## NbMo₂Al₈ (C2/m, #12)
r2SCAN results
mean atomic volume: 15.2 Å³/atom